Calculated properties

Within r2SCAN+rVV10, the reaction As-Se + HF → As-F + H-Se of one molecule with one As-Se bond in amorphous As2Se3 (at one 2.41 Å bond picked as typical, with the attacked As bonded to 3 Se, and the leaving Se to 2 As at an angle of 94° to the bond, at the transition state) (remark: a learned potential made the glass; the highest of 2 saddles) is found to have an imaginary vibrational frequency with the remaining glass atoms frozen of 98 cm-1, an internuclear distance r between the attacked arsenic and the leaving selenium of 3.18 Å, an As···F separation of the attacked centre and the guest molecule's F of 1.87 Å, a distance of the transferred hydrogen atom from the molecule's fluorine atom of 2.62 Å and a distance between the leaving-group selenium and the transferring hydrogen of 1.48 Å.
The reaction Ca-O + H2 → Ca-H + H-O of one molecule with one Ca-O bond in amorphous CaMgSi₂O₆ network (at one 2.36 Å bond picked as typical, with the attacked Ca bonded to 6 O, and the leaving O to 1 Si, 1 Mg and 1 Ca at angles of 104° and 129° to the bond, at the transition state) was studied in r2SCAN+rVV10 (remark: a learned potential made the glass; the attacked bond doesn't fully break), where its imaginary vibrational frequency with the remaining glass atoms frozen equals 90 cm-1, its internuclear distance r between the attacked calcium and the leaving oxygen equals 2.60 Å, its interatomic distance from the attacked Ca center to the attacking H of the reacting molecule equals 2.23 Å, its distance between the attacking H of the molecule and the transferred H equals 2.01 Å and its distance between the leaving-group oxygen and the transferring hydrogen equals 1.01 Å.